Simulation summary

Task: estimate the the study of adsorption in HSE06 (starting from r2SCAN's structures) result for a (131̄) slab of monoclinic Ba₄Sr₂C₉ in No. 12.
Answer: E_ads(O) from HSE06 -0.52 eV, E_ads(S) from HSE06 -1.82 eV and HSE06 adsorption energy difference ΔE_O* − ΔE_S* 1.29 eV

Task: estimate the r²SCAN result for Pa3Si in P63/mmc.
Answer: volume 21.8 Å3/atom

Task: estimate the r2SCAN+rVV10 result for a (211) slab of cubic indium(I) chloride (InCl) in No. 221 (remark: perhaps lowered by a distortion).
Answer: surface energy per unit area 0.22 J/m^2

Q: What does r2SCAN+U give for rhombohedral MgNiO₃ in No. 161?
A: The volume is 9.1 Å3/atom.

Task: estimate the r²SCAN result for orthorhombic SrRuSn₂ in No. 63.
Answer: volume 24.4 Å3/atom

Q: What does GGA-PBEsol give for the (210) surface of ZrIrSi in Pnma?
A: The surface energy per unit area is 2.32 J/m^2.

Q: What does r²SCAN give for tetragonal NdUO₄ in No. 141 (remark: 4f moments left out)?
A: The net spin moment is 0.17 μ_B/atom.

Q: What does r²SCAN give for triclinic Y₈O₁₀(O₂)F₂ in No. 2?
A: The enthalpy of formation is -3.73 eV atom⁻¹.

Task: estimate the r²SCAN result for monoclinic Hf₁₇TiO₁₉N₁₁ in No. 8 (remark: the magnetic order is undecided).
Answer: net spin moment 0.02 μ_B/atom

Task: estimate the r²SCAN result for zircon-type calcium chromate.
Answer: Wulff-averaged surface energy 0.45 J/m^2, dominant facet family's share of the equilibrium crystal shape (ECS) area 67 %, flatness of the equilibrium crystal shape 1, elongation of the crystal's equilibrium form 1.76, sphericity of the equilibrium crystal shape 0.83 and formation energy ΔEf for a 5 nm crystallite -2.474 eV atom⁻¹

Q: What does r²SCAN give for a (131) slab of orthorhombic TiGeSi in No. 63?
A: The work function φ is 4.50 eV.

Q: What does HSE06 with spin-orbit coupling give for orthorhombic GaAl₂Sb₃ in No. 44?
A: The offset of the lowest direct bandgap above the fundamental bandgap (HSE06 hybrid functional with spin–orbit interaction) is 0.15 eV and the HSE06 band gap reduction due to spin-orbit coupling is 0.21 eV.

Task: estimate the r²SCAN result for a (101) slab of triclinic NiGa₁₆TiSn₆O₄₀ in No. 1 (non-spin-polarized) (remark: may be polar).
Answer: surface energy per unit area 1.19 J/m^2

Q: What does the study of a defect (r2SCAN, against HSE06's band edges) give for a nitrogen dopant on an oxygen site in orthorhombic barium metasilicate?
A: The E_f(defect) at EF = (EV + EC)/2 for the most favorable chemical potentials is 1.53 eV.

Q: What does r2SCAN+rVV10 give for orthorhombic Sc₃Zr₆GaGe₇Te in No. 59?
A: The bulk elastic modulus is 96 GPa.

Q: What does r²SCAN give for a (105) slab of tetragonal NiCu₂Zn₂ in No. 139 (remark: on (105), nearest to Ni)?
A: The r2SCAN activation energy for H₂ dissociation from the gas phase is 0.07 eV.